First-principles data

Q: What does DFT (r2SCAN) give for Cd substituting for Bi in FeBi2 (space group I4/mcm) (1 in 16)?
A: The near-Fermi-level density of states (DOS, window half-width ≈ 0.4 eV) is 0.597 states/eV per atom, the degree of spin polarisation around EF is -41.61 % and the maximum atom-resolved spin moment is 2.822 Bohr magnetons.

Task: estimate the DFT-PBEsol result for the C_Si⁰ defect (site 1 of 6) in monoclinic GeSi₆C₆Sn (space group Cm, No. 8) (28 atoms/cell) (remark: doubtful: it relaxed to a cell whose proportions differ from the given one's by over 8%).
Answer: near-Fermi-level density of states (DOS, window half-width ≈ 0.4 eV) 0.100 states/eV per atom

Task: estimate the DFT (LDA) result for rhombohedral CoPt₃Se₈ (space group R-3m, No. 166).
Answer: near-Fermi-level density of states (DOS, window half-width ≈ 0.4 eV) 0.416 states/eV per atom

Task: estimate the rev-vdW-DF2 result for the Sc_Mg⁰ defect in orthorhombic MgScPt (space group Pnma, No. 62) (24 atoms/cell).
Answer: near-Fermi-level density of states (DOS, window half-width ≈ 0.4 eV) 0.742 states/eV per atom

Task: estimate the DFT (r2SCAN) result for a neutral Sn vacancy (site 2 of 2) in MgSn3 (space group I4/mmm) (32-atom cell).
Answer: near-Fermi-level density of states (DOS, window half-width ≈ 0.4 eV) 0.483 states/eV per atom

Q: What does OFR2 give for the V_Ni⁰ defect (next to 2 In, 6 Ni, 2 Sb and 1 Sn) in orthorhombic Ni₆In₂SnSb (space group Pmm2, No. 25) (30 atoms/cell)?
A: The near-Fermi-level density of states (DOS, window half-width ≈ 0.4 eV) is 0.610 states/eV per atom.

Q: What does DFT (LDA) give for the V_Ga⁰ defect in orthorhombic YNiGa (space group Pnma, No. 62) (24 atoms/cell)?
A: The near-Fermi-level density of states (DOS, window half-width ≈ 0.4 eV) is 0.728 states/eV per atom.

Q: What does DFT-PBEsol give for a neutral Ga vacancy in Sc2ZrGaN (space group P4/mmm) (40-atom cell)?
A: The near-Fermi-level density of states (DOS, window half-width ≈ 0.4 eV) is 0.583 states/eV per atom.

Q: What does hybrid DFT (HSE06) give for Mn2Fe9Co (space group P-6m2) (remark: not the ground state)?
A: The near-Fermi-level density of states (DOS, window half-width ≈ 0.4 eV) is 0.475 states/eV per atom, the degree of spin polarisation around EF is -49.68 % and the maximum atom-resolved spin moment is 3.947 Bohr magnetons.

Q: What does r2SCAN+SOC give for the In_Sn defect (site 2 of 3) in trigonal AuCu₂Sn₃ (space group P-3m1, No. 164) (1-in-18 replacement)?
A: The near-Fermi-level density of states (DOS, window half-width ≈ 0.4 eV) is 0.318 states/eV per atom.

Q: What does DFT-PBEsol give for monoclinic Zr₄Ti₂Ni₉ (space group Cm, No. 8)?
A: The near-Fermi-level density of states (DOS, window half-width ≈ 0.4 eV) is 0.816 states/eV per atom.

Task: estimate the DFT-PBEsol result for a neutral Nb vacancy in Ti4NbCN4 (space group R3m) (40-atom cell).
Answer: near-Fermi-level density of states (DOS, window half-width ≈ 0.4 eV) 0.345 states/eV per atom

Task: estimate the r2SCAN+D3(BJ) result for a neutral Sb interstitial in Sb8Te3 (space group C2/m) (33-atom cell).
Answer: near-Fermi-level density of states (DOS, window half-width ≈ 0.4 eV) 0.282 states/eV per atom

Q: What does DFT-PBEsol give for the V_Sb⁰ defect (next to 1 B and 3 Ga) in rhombohedral GaBSb₂ (space group R3m, No. 160) (28 atoms/cell)?
A: The near-Fermi-level density of states (DOS, window half-width ≈ 0.4 eV) is 0.203 states/eV per atom.

Task: estimate the HISS result for the Zr_Ir defect in trigonal IrGe₄ (space group P3₁21, No. 152) (1-in-6 replacement).
Answer: near-Fermi-level density of states (DOS, window half-width ≈ 0.4 eV) 0.228 states/eV per atom

Q: What does hybrid DFT (HSE06) give for trigonal Fe₂Si₃ (space group P-3m1, No. 164)?
A: The near-Fermi-level density of states (DOS, window half-width ≈ 0.4 eV) is 0.446 states/eV per atom.

Q: What does DFT (LDA) give for the C_B defect (6-fold site) in orthorhombic iron tetraboride (1-in-32 replacement)?
A: The near-Fermi-level density of states (DOS, window half-width ≈ 0.4 eV) is 0.312 states/eV per atom.

Q: What does r2SCAN+rVV10 give for the Ba_Sr defect (site 2 of 2) in trigonal Sr₃Ti₂RuO₉ (space group P-3m1, No. 164) (1-in-6 replacement)?
A: The near-Fermi-level density of states (DOS, window half-width ≈ 0.4 eV) is 0.153 states/eV per atom, the degree of spin polarisation around EF is -97.99 %, the total spin magnetic moment of the cell is 4 Bohr magnetons and the maximum atom-resolved spin moment is 1.276 Bohr magnetons.

Task: estimate the DFT-PBEsol result for Lu substituting for Pu in PuTe (space group Fm-3m) (1 in 16).
Answer: near-Fermi-level density of states (DOS, window half-width ≈ 0.4 eV) 3.233 states/eV per atom, degree of spin polarisation around EF 92.03 %, total spin magnetic moment of the cell 87.67 Bohr magnetons and maximum atom-resolved spin moment 5.259 Bohr magnetons

Q: What does DFT-PBEsol give for the v_V⁰ defect (site 3 of 4) in cubic V₁₅Ru (space group Pm-3m, No. 221) (32 atoms/cell)?
A: The near-Fermi-level density of states (DOS, window half-width ≈ 0.4 eV) is 1.366 states/eV per atom.

Task: estimate the MS-PBEl result for orthorhombic Nb₃V₂Ru₃ (space group Amm2, No. 38).
Answer: near-Fermi-level density of states (DOS, window half-width ≈ 0.4 eV) 0.869 states/eV per atom

Task: estimate the hybrid DFT (HSE06) result for the Ti_Nb defect (site 3 of 3) in monoclinic TaNb₅Mo₆ (space group C2/m, No. 12) (1-in-10 replacement).
Answer: near-Fermi-level density of states (DOS, window half-width ≈ 0.4 eV) 0.685 states/eV per atom

Q: What does hybrid DFT (HSE06) give for the Y_Ga⁰ defect (site 1 of 3) in tetragonal MgY₄Ga₃ (space group P4/mmm, No. 123) (32 atoms/cell)?
A: The near-Fermi-level density of states (DOS, window half-width ≈ 0.4 eV) is 0.629 states/eV per atom.

Q: What does HISS give for the Mg_Ge⁰ defect (site 1 of 3) in tetragonal Sr₂MgPd₃Ge₄ (space group P-4m2, No. 115) (30 atoms/cell)?
A: The near-Fermi-level density of states (DOS, window half-width ≈ 0.4 eV) is 0.363 states/eV per atom.

Q: What does HISS give for W6Se3S (space group Amm2)?
A: The near-Fermi-level density of states (DOS, window half-width ≈ 0.4 eV) is 0.654 states/eV per atom.

Q: What does hybrid DFT (HSE06) give for the Pt_Ir defect in cubic Ta₃Ir (space group Pm-3n, No. 223) (1-in-8 replacement)?
A: The near-Fermi-level density of states (DOS, window half-width ≈ 0.4 eV) is 0.388 states/eV per atom.

Task: estimate the DFT (LDA) result for monoclinic Zn₂Pt₁₉Ag₁₅ (space group Cm, No. 8) (widely separated impurity pair).
Answer: near-Fermi-level density of states (DOS, window half-width ≈ 0.4 eV) 0.723 states/eV per atom

Q: What does GAM give for the V_Ta⁰ defect in triclinic Ta₂Sn₃Se₁₀ (space group P-1, No. 2) (30 atoms/cell)?
A: The near-Fermi-level density of states (DOS, window half-width ≈ 0.4 eV) is 0.300 states/eV per atom.

Q: What does HSE12 give for cubic TaCo₂ (space group Fd-3m, No. 227) (remark: doubtful: the cells may be in different spin or electronic states, so their differences needn't come from the stated change)?
A: The near-Fermi-level density of states (DOS, window half-width ≈ 0.4 eV) is 0.617 states/eV per atom, the degree of spin polarisation around EF is 9.51 % and the maximum atom-resolved spin moment is 1.937 Bohr magnetons.

Task: estimate the DFT-PBEsol result for Y7ScSi8 (space group C2/m) (far pair).
Answer: near-Fermi-level density of states (DOS, window half-width ≈ 0.4 eV) 0.543 states/eV per atom and E_int of the pair (< 0 for attraction) -0.002 eV

Task: estimate the DFT (LDA) result for cubic Sr₃Ta₄O₁₂ (space group Im-3, No. 204) (remark: doubtful).
Answer: near-Fermi-level density of states (DOS, window half-width ≈ 0.4 eV) 0.156 states/eV per atom

Q: What does optB86b-vdW give for orthorhombic FeAl₆ (space group Cmcm, No. 63)?
A: The near-Fermi-level density of states (DOS, window half-width ≈ 0.4 eV) is 0.337 states/eV per atom.